compound	system	functional	remark	result
[Sn(OH)$_4$(H$_2$O)$_2$] species in an aqueous medium	distorted octahedral coordination, spin singlet	ωB97M-V/SMD//B3LYP-D4 with no outer waters	-	HOMO eigenvalue -10.799 eV; E$_{LUMO}$ (possibly a diffuse state) 0.226 eV; solvation energy ΔE$_{solv}$ in implicit solvent -150.7 kJ/mol; dipole moment 6.47 D
[TeO(H$_3$SiO$_4$)(OH)$_4$]- in aqueous media	octahedral, singlet, ligand bound by 1 O, protonated at O ×3; ligand, in any protonation state: silicate	ωB97M-V/SMD//B3LYP-D4 with no outer waters	-	HOMO eigenvalue -10.636 eV; E$_{LUMO}$ (possibly a diffuse state) -0.123 eV; solvation energy ΔE$_{solv}$ in implicit solvent -327.2 kJ/mol; dipole moment (origin at the center of mass) 12.21 D
[Ce(C$_2$H$_3$O$_2$)(OH)(H$_2$O)$_5$]⁺ in aqueous solution	distorted dodecahedral, doublet, ligand bound by 2 carboxyl O; ligand, in any protonation state: acetate	ωB97M-V/SMD//B3LYP-D4 with no outer waters	-	HOMO eigenvalue -8.408 eV; E$_{LUMO}$ (possibly a diffuse state) 0.311 eV; solvation energy ΔE$_{solv}$ in implicit solvent -360.7 kJ/mol; dipole moment (origin at the center of mass) 4.47 D
aqueous species Y(NH$_3$)(H$_2$O)$_7$³⁺	square antiprismatic, singlet	ωB97M-V/SMD//B3LYP-D4 with no outer waters	-	HOMO eigenvalue -11.892 eV; E$_{LUMO}$ (possibly a diffuse state) 0.228 eV; solvation energy ΔE$_{solv}$ in implicit solvent -1812.4 kJ/mol; dipole moment (origin at the center of mass) 6.24 D
aqueous [GaF2(H2O)4]⁺	octahedral, singlet	ωB97M-V/SMD//B3LYP-D4 with no outer waters	-	HOMO eigenvalue -12.567 eV; E$_{LUMO}$ (possibly a diffuse state) 0.301 eV; solvation energy ΔE$_{solv}$ in implicit solvent -352.0 kJ/mol; dipole moment (origin at the center of mass) 5.00 D
aqueous [Ru(C$_6$H$_5$N$_3$)(OH)(H$_2$O)$_4$]²⁺ ion	octahedral, doublet, ligand bound by 1 ring N, protonated at ring N; ligand, in any protonation state: benzotriazole	ωB97M-V/SMD//B3LYP-D4 with no outer waters	-	HOMO eigenvalue -9.112 eV; E$_{LUMO}$ (possibly a diffuse state) -0.853 eV; solvation energy ΔE$_{solv}$ in implicit solvent -831.9 kJ/mol; dipole moment (origin at the center of mass) 10.56 D
[MoO$_2$(C$_3$H$_5$O$_3$)(OH)(H$_2$O)] species in an aqueous medium	distorted octahedral, singlet, ligand bound by 1 alcohol O and 1 carboxyl O, protonated at carboxyl O; ligand, in any protonation state: L-lactate	ωB97M-V/SMD//B3LYP-D4 with no outer waters	-	HOMO eigenvalue -10.463 eV; E$_{LUMO}$ (possibly a diffuse state) 0.229 eV; solvation energy ΔE$_{solv}$ in implicit solvent -133.7 kJ/mol; dipole moment 14.32 D
[InCl$_4$(H$_2$O)$_2$]- in aqueous media	distorted octahedral coordination, spin singlet	ωB97M-V/SMD//B3LYP-D4 with no outer waters	-	HOMO eigenvalue -9.952 eV; E$_{LUMO}$ (possibly a diffuse state) 0.178 eV; solvation energy ΔE$_{solv}$ in implicit solvent -261.8 kJ/mol; dipole moment (origin at the center of mass) 11.79 D
aqueous [Ag(CN)(H2O)2]	distorted T-shaped, singlet, ligand bound by 1 C; ligand, in any protonation state: cyanide	ωB97M-V/SMD//B3LYP-D4 with no outer waters	-	HOMO eigenvalue -9.754 eV; E$_{LUMO}$ (possibly a diffuse state) 0.700 eV; solvation energy ΔE$_{solv}$ in implicit solvent -112.1 kJ/mol; dipole moment 13.51 D
aqueous [Ge(C2H2O3)(OH)2(H2O)]	trigonal bipyramidal, singlet, ligand bound by 1 alcohol O and 1 carboxyl O; ligand, in any protonation state: glycolate	ωB97M-V/SMD//B3LYP-D4 with no outer waters	-	HOMO eigenvalue -10.377 eV; E$_{LUMO}$ (possibly a diffuse state) 0.515 eV; solvation energy ΔE$_{solv}$ in implicit solvent -168.1 kJ/mol; dipole moment 15.98 D
[Co(C$_6$H$_4$O$_2$)$_2$]²⁻ in aqueous solution	distorted tetrahedral, quartet, ligand bound by 4 phenolic O; ligand, in any protonation state: catecholate	ωB97M-V/SMD//B3LYP-D4 with no outer waters	-	HOMO eigenvalue -7.015 eV; E$_{LUMO}$ (possibly a diffuse state) 1.014 eV; solvation energy ΔE$_{solv}$ in implicit solvent -694.6 kJ/mol; dipole moment (origin at the center of mass) 0.06 D
[Sr(H$_2$PO$_4$)(H$_2$O)$_7$]⁺ in aqueous solution	square antiprismatic, singlet, ligand bound by 1 phosphoryl O, protonated at phosphoryl O ×2; ligand, in any protonation state: phosphate	ωB97M-V/SMD//B3LYP-D4 with no outer waters	-	HOMO eigenvalue -10.322 eV; E$_{LUMO}$ (possibly a diffuse state) 0.294 eV; solvation energy ΔE$_{solv}$ in implicit solvent -447.8 kJ/mol; dipole moment (origin at the center of mass) 25.70 D
[TiOCl$_2$(OH)(H$_2$O)$_2$]- in aqueous media	distorted octahedral coordination, spin singlet	ωB97M-V/SMD//B3LYP-D4 with no outer waters	-	HOMO eigenvalue -9.844 eV; E$_{LUMO}$ (possibly a diffuse state) 0.636 eV; solvation energy ΔE$_{solv}$ in implicit solvent -319.0 kJ/mol; dipole moment (origin at the center of mass) 13.49 D
[Ru(C$_6$H$_4$O$_2$)$_2$(H$_2$O)$_2$]- in aqueous media	octahedral, doublet, ligand bound by 4 phenolic O; ligand, in any protonation state: catecholate	ωB97M-V/SMD//B3LYP-D4 with no outer waters	-	HOMO eigenvalue -7.004 eV; E$_{LUMO}$ (possibly a diffuse state) 0.053 eV; solvation energy ΔE$_{solv}$ in implicit solvent -310.7 kJ/mol; dipole moment (origin at the center of mass) 8.19 D
aqueous C10H15N2O8⁻	singlet, protonated at amine N ×2 and carboxyl O; ligand, in any protonation state: ethylenediaminetetraacetate	ωB97M-V/SMD//B3LYP-D4 with no outer waters	-	HOMO eigenvalue -9.918 eV; E$_{LUMO}$ (possibly a diffuse state) 0.870 eV; solvation energy ΔE$_{solv}$ in implicit solvent -510.2 kJ/mol; dipole moment (origin at the center of mass) 27.98 D
aqueous [Co(C3H2O4)(H2O)4]⁺	octahedral, singlet, ligand bound by 2 carboxyl O; ligand, in any protonation state: malonate	ωB97M-V/SMD//B3LYP-D4 with no outer waters	-	HOMO eigenvalue -10.302 eV; E$_{LUMO}$ (possibly a diffuse state) -0.770 eV; solvation energy ΔE$_{solv}$ in implicit solvent -477.4 kJ/mol; dipole moment (origin at the center of mass) 20.16 D
aqueous species Fe(C$_2$H$_9$N$_2$)(OH)(H$_2$O)$_4$³⁺	octahedral, sextet, ligand bound by 1 amine N, protonated at amine N; ligand, in any protonation state: ethylenediamine	ωB97M-V/SMD//B3LYP-D4 with no outer waters	-	HOMO eigenvalue -10.994 eV; E$_{LUMO}$ (possibly a diffuse state) -1.636 eV; solvation energy ΔE$_{solv}$ in implicit solvent -1748.9 kJ/mol; dipole moment (origin at the center of mass) 4.62 D
aqueous [MnCl2(H2O)4]	octahedral, sextet	ωB97M-V/SMD//B3LYP-D4 with no outer waters	-	HOMO eigenvalue -8.655 eV; E$_{LUMO}$ (possibly a diffuse state) 0.460 eV; solvation energy ΔE$_{solv}$ in implicit solvent -133.6 kJ/mol; dipole moment 4.90 D
[Cu(C$_3$H$_5$O$_3$)(H$_2$O)$_4$]⁺ in aqueous solution	octahedral, doublet, ligand bound by 1 alcohol OH and 1 carboxyl O, protonated at coordinated alcohol O; ligand, in any protonation state: L-lactate	ωB97M-V/SMD//B3LYP-D4 with no outer waters	-	HOMO eigenvalue -10.281 eV; E$_{LUMO}$ (possibly a diffuse state) -0.750 eV; solvation energy ΔE$_{solv}$ in implicit solvent -417.2 kJ/mol; dipole moment (origin at the center of mass) 20.07 D
aqueous [Ti(SO$_4$)(H$_2$O)$_5$]²⁺ ion	pentagonal bipyramidal, singlet, ligand bound by 2 sulfuryl O; ligand, in any protonation state: sulfate	ωB97M-V/SMD//B3LYP-D4 with no outer waters	-	HOMO eigenvalue -11.449 eV; E$_{LUMO}$ (possibly a diffuse state) -1.895 eV; solvation energy ΔE$_{solv}$ in implicit solvent -1138.9 kJ/mol; dipole moment (origin at the center of mass) 29.98 D
[Ni(C$_2$H$_3$O$_2$)$_2$(H$_2$O)$_3$] species in an aqueous medium	distorted octahedral, triplet, ligand bound by 3 carboxyl O; ligand, in any protonation state: acetate	ωB97M-V/SMD//B3LYP-D4 with no outer waters	-	HOMO eigenvalue -9.794 eV; E$_{LUMO}$ (possibly a diffuse state) 0.642 eV; solvation energy ΔE$_{solv}$ in implicit solvent -150.5 kJ/mol; dipole moment 10.25 D
[Zr(O$_2$)$_2$(H$_2$O)$_4$] species in an aqueous medium	distorted dodecahedral, singlet, ligand bound by 4 O; ligand, in any protonation state: peroxide	ωB97M-V/SMD//B3LYP-D4 with no outer waters	-	HOMO eigenvalue -8.452 eV; E$_{LUMO}$ (possibly a diffuse state) 0.555 eV; solvation energy ΔE$_{solv}$ in implicit solvent -398.0 kJ/mol; dipole moment 24.13 D
aqueous [Pd(C2H4NO2)(H2O)2]⁺	square planar, singlet, ligand bound by 1 amine N and 1 carboxyl O; ligand, in any protonation state: glycinate	ωB97M-V/SMD//B3LYP-D4 with no outer waters	a structure keeps a stray imaginary mode	HOMO eigenvalue -10.255 eV; E$_{LUMO}$ (possibly a diffuse state) -0.275 eV; solvation energy ΔE$_{solv}$ in implicit solvent -381.9 kJ/mol; dipole moment (origin at the center of mass) 15.88 D
aqueous [Cu(H$_2$O)$_6$]²⁺ ion	oct., spin mult. 2	ωB97M-V/SMD//B3LYP-D4 with no outer waters	-	HOMO eigenvalue -11.100 eV; E$_{LUMO}$ (possibly a diffuse state) -1.126 eV; solvation energy ΔE$_{solv}$ in implicit solvent -919.8 kJ/mol; dipole moment (origin at the center of mass) 3.80 D
[MoO$_2$(HPO$_4$)(H$_2$PO$_4$)(OH)(H$_2$O)]²⁻ in aqueous solution	distorted octahedral, singlet, ligand bound by 2 phosphoryl O, protonated at phosphoryl O ×3; ligand, in any protonation state: phosphate	ωB97M-V/SMD//B3LYP-D4 with no outer waters	-	HOMO eigenvalue -10.015 eV; E$_{LUMO}$ (possibly a diffuse state) 0.074 eV; solvation energy ΔE$_{solv}$ in implicit solvent -770.6 kJ/mol; dipole moment (origin at the center of mass) 16.64 D
[WO$_2$F(OH)(H$_2$O)$_2$] species in an aqueous medium	distorted octahedral coordination, spin singlet	ωB97M-V/SMD//B3LYP-D4 with no outer waters	-	HOMO eigenvalue -10.889 eV; E$_{LUMO}$ (possibly a diffuse state) 0.642 eV; solvation energy ΔE$_{solv}$ in implicit solvent -184.7 kJ/mol; dipole moment 14.79 D
aqueous [Ce(C$_4$H$_4$O$_6$)(H$_2$O)$_6$]²⁺ ion	square antiprismatic, singlet, ligand bound by 1 alcohol O and 1 carboxyl O, protonated at alcohol O and carboxyl O; ligand, in any protonation state: L-tartrate	ωB97M-V/SMD//B3LYP-D4 with no outer waters	-	HOMO eigenvalue -10.110 eV; E$_{LUMO}$ (possibly a diffuse state) -2.134 eV; solvation energy ΔE$_{solv}$ in implicit solvent -1032.1 kJ/mol; dipole moment (origin at the center of mass) 28.80 D
aqueous [CoCl2(H2O)4]	octahedral, quartet	ωB97M-V/SMD//B3LYP-D4 with no outer waters	-	HOMO eigenvalue -9.307 eV; E$_{LUMO}$ (possibly a diffuse state) 0.520 eV; solvation energy ΔE$_{solv}$ in implicit solvent -133.1 kJ/mol; dipole moment 5.73 D
[SbOCl$_2$(OH)$_3$]²⁻ in aqueous solution	singlet state, octahedral geometry	ωB97M-V/SMD//B3LYP-D4 with no outer waters	-	HOMO eigenvalue -9.490 eV; E$_{LUMO}$ (possibly a diffuse state) 0.042 eV; solvation energy ΔE$_{solv}$ in implicit solvent -845.1 kJ/mol; dipole moment (origin at the center of mass) 9.05 D
aqueous [Ce(C$_5$H$_7$O$_2$)(H$_2$O)$_7$]²⁺ ion	tricapped trigonal prismatic, doublet, ligand bound by 2 carbonyl O; ligand, in any protonation state: acetylacetonate	ωB97M-V/SMD//B3LYP-D4 with no outer waters	-	HOMO eigenvalue -8.784 eV; E$_{LUMO}$ (possibly a diffuse state) 0.272 eV; solvation energy ΔE$_{solv}$ in implicit solvent -821.4 kJ/mol; dipole moment (origin at the center of mass) 8.72 D
C$_5$H$_6$N⁺ in water	singlet; ligand, in any protonation state: pyridine	ωB97M-V/SMD//B3LYP-D4 with no outer waters	-	HOMO eigenvalue -10.592 eV; E$_{LUMO}$ (possibly a diffuse state) -0.075 eV; solvation energy ΔE$_{solv}$ in implicit solvent -250.0 kJ/mol; dipole moment (origin at the center of mass) 2.82 D
aqueous [Ga(C6H5O2)(H2O)4]²⁺	octahedral, singlet, ligand bound by 1 phenolic O and 1 phenolic OH, protonated at coordinated phenolic O; ligand, in any protonation state: catecholate	ωB97M-V/SMD//B3LYP-D4 with no outer waters	-	HOMO eigenvalue -8.432 eV; E$_{LUMO}$ (possibly a diffuse state) 0.200 eV; solvation energy ΔE$_{solv}$ in implicit solvent -994.7 kJ/mol; dipole moment (origin at the center of mass) 23.12 D